Simulation summary

Calculations on intermetallic Mo₄Cu₃ [Fmmm, No. 69] with HSE06 yield a volume of 13.9 Å³/atom. Calculations on Cd₂NiC₁₀N₄O₈H₁₄Cl₄ [P-1, No. 2] with HSE06 yield a volume of 12.8 Å³/atom.